When the $\mathrm{S_{C}}$ defect in 4H-carborundum (P6$_{3}$mc) (4H polytype, charge +1, spin 1/2, on the hexagonal site of C, about Cs symmetry, nucleus: Si with 3 C at 1.84 Å and 1 S at 2.31 Å, with the most spin) is calculated with HSE06 (remark: the isotropic part lacks core polarization), the isotropic ²⁹Si hyperfine coupling a is -53.4 MHz and the axial ²⁹Si hyperfine coupling b (A∥ = a + 2b) is -30.4 MHz.